DFT results

Crystal  Theory  Remark  Reaction energy with each species adsorbed separately [eV]
bond scission of adsorbed CH₃CH₂CH that gives CH₃CH₂C* and H* on ruthenium (0001)  RPBE//rev-vdW-DF2  not checked against measurements  -0.66
bond scission of adsorbed CH₃C that gives CH₂C* and H* on molybdenum (111)  rev-vdW-DF2  not checked against measurements  -0.29